DFT results

Compound	Symmetry	Case	Theory	Remark	Result
InGaZnO₄	P2/m, No. 10	Zn_Ga-Zn_Ga, Ga and Zn ordered in rows, charge +1, spin 3/2, about Cs symmetry, nucleus: In with 6 O at 2.16 to 2.23 Å, 3.14 Å from the atom with the most spin	HSE06	the isotropic part lacks core polarization	isotropic hyperfine coupling constant a_iso for ¹¹⁵In -11.4 MHz; b(¹¹⁵In) (A∥ = a + 2b) -0.18 MHz
amorphous TiO₂ with 4.1 OH per 100 Å² of surface	-	reaction O-H* + MoCl5 → O-MoCl4* + HCl at a full inhibitor layer of (dimethylamino)trimethylsilane (bound by SiMe3(NMe2) + H* → SiC3H9* + C2H7N; 3.4 per nm²), less one molecule per cell,, supercell area of 1.46 nm²	optB88-vdW//r2SCAN+rVV10	not checked against measurements; one patch of a glass that a learned potential made	transition-state level, with the zero of energy at the separated reactants -0.30 eV; surface reaction barrier starting from the adsorbed state 0.73 eV; change in transition-state energy on inhibition, inhibited minus uninhibited, most favourable site on each surface 0.60 eV; energy change of reaction from isolated reactants to adsorbed products -1.47 eV; overall reaction energy, separated reactants to separated products -1.13 eV
diamond cubic Si	Fd-3m	In on Si's site, charge 0, spin 1/2, about Cs symmetry, nucleus: Si with 3 Si at 2.33 Å and 1 In at 2.60 Å, with the most spin	DD-PBE0 on HSE06 geometries	the cell is far too small for this state; the isotropic part lacks core polarization	A_iso(²⁹Si) -17.7 MHz; axial spin-dipolar term b of the ²⁹Si A-tensor (A∥ = a_iso + 2b) -15.9 MHz
an isolated pair of neutral Li and Ba atoms	-	lowest electronic state found, relative to the separate atoms	scalar-relativistic Hartree-Fock	not checked against measurements	V(r = 0.8 Å) 102.5 eV; V(r = 0.9 Å) 70.16 eV; V(r = 1 Å) 49.61 eV; V(r = 1.1 Å) 35.67 eV; V(r = 1.2 Å) 25.77 eV; V(r = 1.3 Å) 18.63 eV
gas-phase reaction Zn(NMe2)(OH) → Zn(NMe2) + OH	-	-	a collision-limit estimate on r2SCAN-D4//PBE0-D3(BJ)	not checked against measurements	maximum possible log10 k∞ at 200 °C, k∞ in s⁻¹ -26.6; maximum possible log10 k∞ at 300 °C, k∞ in s⁻¹ -18.9; maximum possible log10 k∞ at 400 °C, k∞ in s⁻¹ -13.4
isolated Li atom on free-standing monolayer 1H-MoS₂ with one ring bounded by three vacant S columns	-	-	rev-vdW-DF2 on r2SCAN+rVV10 geometries	the same calculation in r2SCAN+rVV10 missed its lab check	E_ads at the most favorable site, referenced to the isolated atom, positive for binding 3.20 eV; energy at the top of the pass-through barrier, relative to the atom far from the sheet -0.59 eV; energy at the most stable site relative to an adatom on the pristine sheet -1.47 eV; transition-state energy for passing through the sheet, relative to an adatom on the pristine sheet 1.13 eV
inward diffusion of N at the Rh(100) surface	-	1.7 N atoms/nm², from its most stable site up to 2.15 Å deep to that 2.15 to 4.3 Å deep	r2SCAN+rVV10 + harmonic transition-state theory on rescaled rev-vdW-DF2 geometries and vibrations	-	log₁₀ rate constant (s⁻¹) at 200 °C -8.9; log₁₀ rate constant (s⁻¹) at 300 °C -5.1; log₁₀ rate constant (s⁻¹) at 400 °C -2.4
monoclinic HfO2	P21/c	Te on O's site, on the O site with 3 Hf neighbours at a mean 2.08 Å, net spin 0 μB at charge 0 and 1 μB at charge -1	DD-r2SCAN	-	configuration coordinate displacement ΔQ for the 0/-1 transition 2.82 amu^½ Å; largest shift in atomic position between the relaxed 0 and -1 charge states 0.19 Å
Ir	Fm-3m, No. 225	freestanding 3.08 nm (100) film, 16-layer slab at 300 K, current in the [011] direction	r²SCAN	not checked against measurements	ballistic conductance per unit width at E − E_F = -0.2 eV 64.2 G₀/nm; ballistic conductance per unit width at E − E_F = -0.1 eV 65.3 G₀/nm; ballistic conductance per unit width at E − E_F = +0.1 eV 68.3 G₀/nm; ballistic conductance per unit width at E − E_F = +0.2 eV 68.1 G₀/nm
zinc-blende InP	-	point defect Si_P, M_tot = 1 μ_B at q = 0, M_tot = 0 μ_B at q = -1	HSE06	such barriers missed their lab check, and real ones can be far lower	E_b,n (classical, CC diagram, q = 0 before capture) 0.68 eV
reaction H₂* + Cl* → HCl* + H* on Al/Ni-terminated NiAl(110)	-	-	RPBE//rev-vdW-DF2	not checked against measurements	Δ_rE for separately adsorbed species 0.39 eV
interstitial O in a stack of amorphous Al₂O₃ sandwiched between TiN(001) electrodes	-	distance to the outermost electrode plane 2.0 Å, interface 2, sheet density 8.6×10¹³ cm⁻²	r²SCAN	one site in one model	Bader electrons gained by the electrode from the defect -1.23; shortest bond distance from the O atom, to a neighboring Al 1.81 Å; net atomic charge of O from Bader analysis -1.50 e
Os2Al3	I4/mmm	jump of one host Os atom into a neighboring Os vacancy, 3.03 Å jump with fractional vector 0, 0, 0.21	PBEsol	not checked against measurements	energy barrier E_b 2.47 eV
wurtzite AlN	-	vacancy on the N sublattice, defects of charge +3 at 1 × 10²⁰ cm⁻³, no scattering by free electrons or holes	HSE06 (partly with r2SCAN force constants) + T-matrix and Boltzmann transport	the same calculation in r2SCAN missed its lab check on dopants that give free carriers; the defect's scattering is probably a little low; a lower structure may have been missed; this charge state may not be the stable one	mean defect scattering rate of 2 THz phonons 1.2 ns⁻¹; mean defect scattering rate of 3 THz phonons 6.7 ns⁻¹; mean defect scattering rate of 4 THz phonons 25 ns⁻¹; mean defect scattering rate of 6 THz phonons 220 ns⁻¹; mean defect scattering rate of 8 THz phonons 190 ns⁻¹; mean defect scattering rate of 12 THz phonons 150 ns⁻¹
Al	Fm-3m, No. 225	complex of substitutional Cu_Al with off-centre F_Al, 108-site cell, d_pair = 3.36 Å, site-to-site distance 4.88 Å, 2 host neighbors in common, CN(F–Al) = 3	r²SCAN	-	shortest F-Al interatomic distance 1.94 Å; displacement of F from the ideal lattice site 1.54 Å
Br⁻ formation from gas-phase BiBr₃⁻ by neutral loss of BiBr₂	-	-	ωB97M-V//ωB97X-D3(BJ)	not checked against measurements	dissociation energy at 0 K 1.67 eV
a-In–Ga–Zn–O with cation ratio In:Ga:Zn = 1:1:4	-	O atom (bonded to 1 In and 3 Zn; 3.63 Å from the defect) at an O vacancy holding one H (charge -1; as H on metal; the missing O was bonded to 1 Ga and 2 Zn; nearest metals Ga at 1.9 Å, Zn at 2.0 Å, Zn at 2.5 Å, Zn at 3.5 Å and Zn at 3.6 Å)	LAK on r2SCAN geometries	such values missed their lab check; a learned potential made the glass; metals trap two of the electrons, and in HSE06 such forms are almost never as stable as charge +1; includes a lasting rearrangement of the glass	nuclear quadrupole coupling constant C_Q of ¹⁷O -3.26 MHz
SiCl-covered Si-terminated HfSi(210) surface (cell axes b < c < a)	-	A = 1.07 nm²	rev-vdW-DF2	not checked against measurements; at best metastable in rev-vdW-DF2; lies above a mixture of thinner and denser layers in rev-vdW-DF2	average formation energy ΔE_form per adsorbed species at 7.5 adsorbates/nm², with gaseous SiH₄, HCl and H₂ as references -1.24 eV
N(CH₃)₂ overlayer on the Si-terminated (011) face of PtSi (b < a < c axis setting)	-	A = 1.58 nm²	r2SCAN+rVV10//rev-vdW-DF2	not checked against measurements	average formation energy ΔE_form per adsorbed species at 0.6 adsorbates/nm², with gaseous CH₄, NH₃ and H₂ as references 0.50 eV; average formation energy ΔE_form per adsorbed species at 1.9 adsorbates/nm², with gaseous CH₄, NH₃ and H₂ as references 0.50 eV; average formation energy ΔE_form per adsorbed species at 2.5 adsorbates/nm², with gaseous CH₄, NH₃ and H₂ as references 0.51 eV; average formation energy ΔE_form per adsorbed species at 3.2 adsorbates/nm², with gaseous CH₄, NH₃ and H₂ as references 0.52 eV; average formation energy ΔE_form per adsorbed species at 3.8 adsorbates/nm², with gaseous CH₄, NH₃ and H₂ as references 0.54 eV; average formation energy ΔE_form per adsorbed species at 4.4 adsorbates/nm², with gaseous CH₄, NH₃ and H₂ as references 0.58 eV
a-Al₂O₃/a-InGaZn₄O₇ stack	-	Zn atom (bonded to 3 O at 1.86 to 1.95 Å; 3.1 Å from the defect's centre; 1.6 Å into the amorphous InGaZn4O7 from the interface) at an O vacancy with 2 N in place of 2 O beside it (charge +3; spin moment 1 μB; 1.3 Å into the amorphous Al2O3 from the interface) in a stack	r2SCAN ΔSCF on HSE06 geometries	atoms' shifts narrowly missed their lab check; one small model of the interface; the mean of any spin-split line; includes a wider rearrangement of the stack; atoms move off their sites	E_B(Zn 2p, with defect) − E_B(Zn 2p, same atom without defect) 0.99 eV
AlN constrained to the flat-layered hexagonal structure with In (25% of total cations) segregated to every second cation layer along [0001]	-	supercell of Al₃₆In₁₂N₄₈, σ_ij = 0 for all components	HSE06 on r2SCAN+rVV10 geometries	not checked against measurements	E − E_wz 381.4 meV per formula unit
amorphous In-Ga mixed oxide with a molar In-to-Ga ratio of 1:1	-	O atom (bonded to 1 In and 3 Ga; to 1 In and 2 Ga without the defect; 2.91 Å from the defect) at interstitial H (charge -1; as a hydroxyl; nearest metals Ga at 2.5 Å, Ga at 2.5 Å, Ga at 2.5 Å, In at 2.5 Å and Ga at 3.1 Å)	r²SCAN	such values missed their lab check; a learned potential made the glass; metals trap two of the electrons, and in HSE06 such forms are almost never as stable as charge +1; includes a lasting rearrangement of the glass	nuclear quadrupole coupling constant C_Q of ¹⁷O -2.03 MHz; electric field gradient asymmetry parameter 0.73
an isolated pair of neutral Si and Fe atoms	-	lowest electronic state found, spin-unrestricted	scalar-relativistic CCSD(T)	unlike r2SCAN's	N_α − N_β at R = 0.9 Å 0.00
aqueous conversion of [CrCl(OH)3(H2O)2]⁻ (octahedral, quartet) to [CrCl(OH)3(H2O)]⁻ (square pyramidal, quartet)	-	water in the balanced reaction taken as liquid	r2SCAN-D4/SMD//B3LYP-D4 with no outer waters	not checked against measurements	ΔG° at 25 °C 17.6 kJ mol⁻¹
amorphous SiO₂ with 4.1 OH per 100 Å² of surface	-	inhibitor layer of bis(dimethylamino)dimethylsilane (bound by SiMe2(NMe2)2 + H* → SiC4H12N* + C2H7N), supercell area of 1.45 nm²	r2SCAN+rVV10	this method missed its lab check on layers' densities and losses; one patch of a glass that a learned potential made; the slab has a lower form	differential adsorption reaction energy per molecule, 0 → 0.7 molecules/nm² (negative = exothermic) -1.47 eV; differential adsorption reaction energy per molecule, 0.7 → 1.4 molecules/nm² (negative = exothermic) -0.77 eV; differential adsorption reaction energy per molecule, 1.4 → 2.1 molecules/nm² (negative = exothermic) -1.12 eV; differential adsorption reaction energy per molecule, 2.1 → 2.8 molecules/nm² (negative = exothermic) -0.52 eV
amorphous Pd78Cu6Si16	-	without spin	PBEsol on rescaled r2SCAN cells	not checked against measurements; a learned potential made the glass	density 10.54 g/cm3
reaction of adsorbed MoCl₄ with adsorbed B to give adsorbed MoCl₃ and adsorbed BCl on Mo(110) pre-covered with 23.2 B atoms per nm²	-	A = 1.12 nm²	rev-vdW-DF2	this method missed its lab check on clean surfaces' barriers; the barrier may be too high, as the path starts above the reactants' lowest state	change in apparent activation energy relative to the clean surface, both measured from the gas phase 0.97 eV
gaseous AlH2(nPr)	-	name: dihydrido(propyl)aluminium	binary-encounter-Bethe (BEB) theory on Hartree-Fock orbitals with an ωB97M-V threshold	not checked against measurements	electron-impact ionisation rate coefficient for Maxwellian electrons at kT = 2 eV 2.9e-16 m³/s; electron-impact ionisation rate coefficient for Maxwellian electrons at kT = 3 eV 2.5e-15 m³/s; electron-impact ionisation rate coefficient for Maxwellian electrons at kT = 5 eV 1.7e-14 m³/s; electron-impact ionisation rate coefficient for Maxwellian electrons at kT = 10 eV 8.7e-14 m³/s
a free-standing (101) film of 5 cation layers cut from tetragonal (P42/nmc) ZrO2	-	indexed on a 3.6 × 3.6 × 5.2 Å cell, with 1 H2O taken up on each face per 45 Å² cell	r2SCAN+rVV10	not checked against measurements	effective co-ordination number of cation layer 1, counting inwards from each face and averaging the two 5.9; effective co-ordination number of cation layer 2, counting inwards from each face and averaging the two 6.7; effective co-ordination number of cation layer 3, counting inwards from each face and averaging the two 6.7
amorphous In-Ga-Zn oxide (In:Ga:Zn = 2:1:3)	-	O atom (bonded to 2 In and 2 Zn; 3.42 Å from the defect) at an O vacancy holding one H (charge +1; as H on metal; the missing O was bonded to 2 In and 2 Zn; nearest metals In at 1.9 Å, Zn at 1.9 Å, In at 2.4 Å, Zn at 2.4 Å and Zn at 3.7 Å)	HSE06 on r2SCAN geometries	such values missed their lab check; a learned potential made the glass	nuclear quadrupole coupling constant C_Q of ¹⁷O -1.37 MHz
TaN	P-6m2, No. 187	structure type WC, tensile axis ∥ [0001], other σ_ij = 0	r²SCAN	-	dilatation at 1% applied strain in tension 0.7 %; dilatation at 2.5% applied strain in tension 1.7 %; dilatation at 5% applied strain in tension 3.4 %; dilatation at 7.5% applied strain in tension 5.3 %; dilatation at 10% applied strain in tension 7.2 %; dilatation at 12.5% applied strain in tension 9.3 %
(Sc_Al, O_N) defect pair at the 180° domain wall parallel to (21-30) in hexagonal wurtzite AlN	-	IDB* wall with one kink per 2.5 unit cells, moving by kink propagation, q = +1, defect sites (0.333, 0.667, 0) and (0.333, 0.667, -0.5) in the non-polar parent cell, wall area per defect 82 Å²	PBEsol on r2SCAN+rVV10 geometries	not checked against measurements	DW migration barrier, defect-free, same wall area 0.940 eV